tetragonal PbS$_{2}$Zn (#115) | PBEsol | volume 25.9 Å³ per atom